Simulation summary

At the r2SCAN+rVV10 level, the reaction PH2* → PH* + H* (decomposition of an adsorbed fragment; the group's H moves to a surface Si atom that is two bonds from its site, and its P atom bonds to a surface Si atom that is bonded to its site) at the two atoms of one dimer (Si-PH2 and Si-H) on otherwise clean silicon(001)-2×1, strained by +1.5% in-plane (2.44 nm² cell) (remark: a bare dimer is flat rather than buckled in some state; on this stretched face a flat dimer may be lower) shows a length of the newly formed H-Si bond in the product of 1.49 Å and a length of the newly formed P-Si bond in the product of 2.28 Å.